First-principles data

Crystal, Space group, System, Functional, Result
monoclinic SiSeS, P2₁/c, boron interstitial, "the study of a defect (r²SCAN+rVV10, against HSE06's band edges)", "formation energy of the defect with the Fermi level at mid-gap, under growth conditions that favour it 2.27 eV; interstitial formation energy at mid-gap (elemental reference) 2.09 eV"
tetragonal CuGa₃As₂Te₂, P4̄m2, substitutional zinc impurity at the gallium site, "the study of a defect (r²SCAN+rVV10, against HSE06's band edges)", "formation energy of the defect with the Fermi level at mid-gap, under growth conditions that favour it -0.03 eV"
orthorhombic lead zirconium oxide, Pbam, substitutional silver impurity at the lead site, "the study of a defect (r²SCAN, against HSE06's band edges)", "formation energy of the defect with the Fermi level at mid-gap, under growth conditions that favour it 0.46 eV"
8H-carborundum, -, substitutional boron impurity at the carbon site, "the study of a defect (r²SCAN, against HSE06's band edges)", "formation energy of the defect with the Fermi level at mid-gap, under growth conditions that favour it 1.61 eV"
tetragonal Sr₄Ti₃O₁₀, I4/mmm, fluorine interstitial, "the study of a defect (r²SCAN, against HSE06's band edges)", "formation energy of the defect with the Fermi level at mid-gap, under growth conditions that favour it 1.12 eV; interstitial formation energy at mid-gap (elemental reference) -2.68 eV"
tetragonal NaB₃, P4/mbm, substitutional germanium impurity at the boron site, "the study of a defect (r²SCAN, against HSE06's band edges)", "formation energy of the defect with the Fermi level at mid-gap, under growth conditions that favour it 2.64 eV; E_form (lowest-energy defect site, midgap E_F, growth conditions favouring the defect) 2.64 eV"
Cd2Ta2O7, Fd-3m, interstitial Mg, "the study of a defect (r²SCAN, against HSE06's band edges)", "formation energy of the defect with the Fermi level at mid-gap, under growth conditions that favour it -0.61 eV; interstitial formation energy at mid-gap (elemental reference) -3.99 eV"
monoclinic SnTaO₃, C2, sulfur interstitial, "the study of a defect (r²SCAN, against HSE06's band edges)", "formation energy of the defect with the Fermi level at mid-gap, under growth conditions that favour it 0.07 eV; interstitial formation energy at mid-gap (elemental reference) -0.91 eV"
pseudowollastonite-type SrGeO3, C2/c, interstitial P, "the study of a defect (r²SCAN, against HSE06's band edges)", "formation energy of the defect with the Fermi level at mid-gap, under growth conditions that favour it 4.34 eV; interstitial formation energy at mid-gap (elemental reference) 1.29 eV"
Be2Sn2AsP3, C2, interstitial H, "the study of a defect (r²SCAN, against HSE06's band edges)", "formation energy of the defect with the Fermi level at mid-gap, under growth conditions that favour it 1.79 eV"
cubic ordered Hg₀.₂₅Cd₀.₇₅S, P4̄3m, substitutional copper impurity at the cadmium site, "the study of a defect (r²SCAN+rVV10, against HSE06's band edges)", "formation energy of the defect with the Fermi level at mid-gap, under growth conditions that favour it 0.66 eV"
4H-tin(IV) sulfide, P6₃mc, substitutional titanium impurity at the tin site, "the study of a defect (r²SCAN+rVV10, against HSE06's band edges)", "formation energy of the defect with the Fermi level at mid-gap, under growth conditions that favour it 0.68 eV"
orthorhombic disilicon dinitride oxide, Cmc2₁, substitutional sulfur impurity at the nitrogen site, "the study of a defect (r²SCAN, against HSE06's band edges)", "formation energy of the defect with the Fermi level at mid-gap, under growth conditions that favour it 2.65 eV"
Bi2(SeO3)3, P21/c, Mg on Bi's site, "the study of a defect (r²SCAN, against HSE06's band edges)", "formation energy of the defect with the Fermi level at mid-gap, under growth conditions that favour it 0.62 eV"
anti-Ruddlesden–Popper Ca₄As₂O, -, substitutional germanium impurity at the arsenic site, "the study of a defect (r²SCAN, against HSE06's band edges, with one trapped carrier's self-interaction removed)", "formation energy of the defect with the Fermi level at mid-gap, under growth conditions that favour it 0.56 eV"
cubic In₄GeS₄, Pa3̄, substitutional magnesium impurity at the germanium site, "the study of a defect (r²SCAN, against HSE06's band edges)", "formation energy of the defect with the Fermi level at mid-gap, under growth conditions that favour it 2.22 eV"
tetragonal dysprosium orthoniobate, -, lithium interstitial, "the study of a defect (r²SCAN, against HSE06's band edges)", "formation energy of the defect with the Fermi level at mid-gap, under growth conditions that favour it -0.15 eV; interstitial formation energy at mid-gap (elemental reference) -1.47 eV"
ordered inverse spinel magnesium indate, P4₁22, substitutional manganese impurity at the magnesium site, "the study of a defect (r²SCAN, against HSE06's band edges)", "formation energy of the defect with the Fermi level at mid-gap, under growth conditions that favour it -1.87 eV"
elemental silicon, -, substitutional rhodium impurity, "the study of a defect (r²SCAN, against HSE06's band edges)", "formation energy of the defect with the Fermi level at mid-gap, under growth conditions that favour it 2.20 eV"
MgBeTe2, I-42d, interstitial N, "the study of a defect (r²SCAN+rVV10, against HSE06's band edges, with one trapped carrier's self-interaction removed)", "formation energy of the defect with the Fermi level at mid-gap, under growth conditions that favour it 3.81 eV; interstitial formation energy at mid-gap (elemental reference) 1.91 eV"
BaBi2O4, C2/m, interstitial N, "the study of a defect (r²SCAN+rVV10, against HSE06's band edges)", "formation energy of the defect with the Fermi level at mid-gap, under growth conditions that favour it 3.84 eV; interstitial formation energy at mid-gap (elemental reference) 2.81 eV"
calcia, -, lithium interstitial, "the study of a defect (r²SCAN, against HSE06's band edges)", "formation energy of the defect with the Fermi level at mid-gap, under growth conditions that favour it 0.68 eV; interstitial formation energy at mid-gap (elemental reference) 0.68 eV"
rhombohedral TlY(BO₃)₂, R3̄, oxygen monovacancy, "the study of a defect (r²SCAN, against HSE06's band edges)", "formation energy of the defect with the Fermi level at mid-gap, under growth conditions that favour it 3.31 eV"
tetragonal ordered Mg₀.₂₅Zn₀.₇₅Te, I4̄2m, substitutional lithium impurity at the zinc site, "the study of a defect (r²SCAN, against HSE06's band edges, with one trapped carrier's self-interaction removed)", "formation energy of the defect with the Fermi level at mid-gap, under growth conditions that favour it -0.03 eV"
tetragonal MgBeSe₂, I4̄2d, substitutional germanium impurity at the selenium site, "the study of a defect (r²SCAN, against HSE06's band edges)", "formation energy of the defect with the Fermi level at mid-gap, under growth conditions that favour it 2.74 eV"
orthorhombic magnesium orthovanadate, Cmce, substitutional ruthenium impurity at the vanadium site, "the study of a defect (r²SCAN, against HSE06's band edges)", "formation energy of the defect with the Fermi level at mid-gap, under growth conditions that favour it 1.64 eV"
beta-iron tetraphosphide, -, aluminum interstitial, "the study of a defect (r²SCAN, against HSE06's band edges)", "formation energy of the defect with the Fermi level at mid-gap, under growth conditions that favour it 4.35 eV; interstitial formation energy at mid-gap (elemental reference) 3.09 eV"
tetragonal MgBeSn₂P₄, I4̄, nitrogen interstitial, "the study of a defect (r²SCAN, against HSE06's band edges)", "formation energy of the defect with the Fermi level at mid-gap, under growth conditions that favour it 3.24 eV; interstitial formation energy at mid-gap (elemental reference) 1.49 eV"
orthorhombic ordered Sn₀.₇₅Ge₀.₂₅O₂, Immm, fluorine interstitial, "the study of a defect (r²SCAN, against HSE06's band edges)", "formation energy of the defect with the Fermi level at mid-gap, under growth conditions that favour it 2.93 eV; interstitial formation energy at mid-gap (elemental reference) 0.50 eV"
tetragonal MgAs₂, I4₁22, substitutional zirconium impurity at the arsenic site, "the study of a defect (r²SCAN, against HSE06's band edges)", "formation energy of the defect with the Fermi level at mid-gap, under growth conditions that favour it 4.23 eV"
ε-vanadium oxyphosphate, Cc, substitutional silicon impurity at the phosphorus site, "the study of a defect (r²SCAN, against HSE06's band edges, with one trapped carrier's self-interaction removed)", "formation energy of the defect with the Fermi level at mid-gap, under growth conditions that favour it 1.79 eV"
rhombohedral titanium(IV) sulfide, R3̄m, fluorine interstitial, "the study of a defect (r²SCAN+rVV10, against HSE06's band edges)", "formation energy of the defect with the Fermi level at mid-gap, under growth conditions that favour it 1.58 eV; interstitial formation energy at mid-gap (elemental reference) -1.96 eV"